Computed values

According to GGA-PBE, a sheet of VTaTe4 in P2/m (1 layer) has a net magnetic moment μ of 0.27 μ_B/atom.

At the SevenNet-0 (machine-learned potential) level, the (110) surface of zinc-blende AlAs (film 10.1 angstroms in thickness) shows a surface energy of 0.59 J/m^2.

According to GGA-PBEsol, Sb at the Cd position (SbCd) (site 3 of 3) in monoclinic cadmium mercury zinc telluride Cd$_{3}$HgZnTe$_{5}$ in Cm (1 out of 9) has a lattice parameter along the a axis of 15.09 angstrom, a cell length b of 4.552 angstrom, a c-axis lattice parameter of 11.12 angstrom, a ⟨d⟩ from the doped site to its 4 NNs of 3.003 angstrom and a relative change in volume per atom of 1.979 %.

At the GGA-PBEsol level, rhombohedral sodium lithium niobium oxide NaLiNb$_{2}$O$_{6}$ in R3 (remark: doubtful: it includes the strain energy of another functional's geometry) shows a formation energy of -2.59 eV atom⁻¹.